Compound  Symmetry  Case  Method  Remark  Result  experiment
CdSnP2  No. 160  (11-20) face, 4.2 Å film  vdW-DF-C09  -  calculated band gap 1.35 eV  bulk CdSnP2 (I-42d): band gap 1.14 eV
ordered W0.5Mo0.5  No. 74  (0 0 1) face, 4.4 Å film  PBEsol  -  calculated band gap 0.00 eV  -
Ba2AlTaO6  No. 123  neutral Ta monovacancy, 40-atom cell, from the pure elements  PBEsol  -  E_f 15.10 eV  -
anti-NiAs-type NbN  -  (11-20) face, 4.5 Å film  PBE  -  work function φ 3.94 eV  NbN (phase not stated): work function 3.92 eV
CaRhO3  No. 63  N on the O site (4-fold site), 8.33% N  PBEsol  -  mean density of states in a window of roughly ±0.4 eV centred on EF 0.471 states/eV per atom; spin polarization near the Fermi level -13.03 %; total spin moment ms of the cell 0.948 Bohr magnetons; maximum site-projected spin moment 0.353 Bohr magnetons  -
LiInAsCl  R3m  (11-20) surface, 4.2 Å film  PBEsol  -  conduction band minimum below the vacuum level 3.26 eV  -
RuCo4  C2/m  -  vdW-DF-C09  doubtful: it includes the strain energy of another functional's geometry  formation enthalpy 0.12 eV/atom  -
Bi  -  (11-20) film, about 12 Å thick, with Sn for the outermost Bi  PBE  -  mean density of states in a window of roughly ±0.2 eV centred on EF 0.577 states/eV per atom  -